Calculated properties

Crystal	Space group	System	Functional	Remark	Result
MnB(100) slab	Cmcm	d_slab = 4.4 Å	DFT (PBEsol)	-	density of electronic states g(E) within roughly 0.2 eV on either side of the Fermi level 0.684 states/eV per atom; spin polarisation of the electronic states near the Fermi level -12.73 %; max. atomic spin moment ms 2.450 μ_B
AuSn4	-	(010)-cut slab, thickness of about 12 Å, with substitution of the outermost Sn by In	r2SCAN meta-GGA	doubtful	density of electronic states g(E) within roughly 0.2 eV on either side of the Fermi level 0.454 states/eV per atom
L10 CoNi(110) slab	-	d_slab = 8.6 Å	DFT-LDA	-	density of electronic states g(E) within roughly 0.2 eV on either side of the Fermi level 1.411 states/eV per atom; spin polarisation of the electronic states near the Fermi level -77.03 %; max. atomic spin moment ms 1.807 μ_B
Sn3Si6C	Imm2	(010) surface, 5.9 Å film	HSE06 hybrid DFT	-	density of electronic states g(E) within roughly 0.2 eV on either side of the Fermi level 0.193 states/eV per atom
ZrIr2Si	Cmcm	-	HSE06 hybrid DFT	-	density of electronic states g(E) within roughly 0.2 eV on either side of the Fermi level 0.447 states/eV per atom
Nb2S(100) slab	P4/nmm	d_slab = 6.7 Å	DFT-LDA	-	density of electronic states g(E) within roughly 0.2 eV on either side of the Fermi level 1.016 states/eV per atom
NbAu4	I4/m	-	MS-PBEl	-	density of electronic states g(E) within roughly 0.2 eV on either side of the Fermi level 0.802 states/eV per atom
LaRuNiAs2	P4/nmm	-	HSE06 hybrid DFT	-	density of electronic states g(E) within roughly 0.2 eV on either side of the Fermi level 0.484 states/eV per atom